First-principles data

Calculations on α-GeTe (+5.4% [11-20]/[1-100] shear strain) with LDA yield an E_strain of 10.34 meV per atom and a stress in shear of 2.265 GPa.
With PBEsol, we obtain for Mg2CdZnO4 (P-4m2) a conduction-band effective mass of 0.24 m_0.